Compound; Symmetry; Method; Computed bandgap energy [eV]; measured
Ba3Mo2O5I2; I4/mmm; r²SCAN; 1.0; -
BaZr(BO3)2; R-3c; HSE; 6.0; -
Rb3BP2; C2/c; DD-RSH-CAM with spin-orbit coupling; 3.2; -
K2CuInP2; Ibam; HSE; 1.0; -
γ-InSe; R3m; r²SCAN; 0.9; band gap 1.32 eV (rhombohedral, indirect)
Mg7Fe4O8(OH)10; Cm; r2SCAN+rVV10; 0.8; -
2H-AuAlO2; P63/mmc; DD-r2SCANH with spin-orbit coupling; 1.8; -
MgPtO2(OH)2; Pm; HSE06+D3; 3.7; -